DFT results

crystal  system  functional  remark  transition level above valence band of amorphous Al2O3 (+1/0) [eV]  transition level above valence band of amorphous Al2O3 (0/-1) [eV]
O-deficient site (V_O) with added F close to the a-Al<sub>2</sub>O<sub>3</sub>/a-SiO<sub>2</sub> interface  0.5 Å into the a-SiO<sub>2</sub> from interface 1  TASK  one site in one model; a metastable level in HSE06; includes a wider rearrangement of the stack; the same calculation in HSE06 missed its lab check  4.53  3.05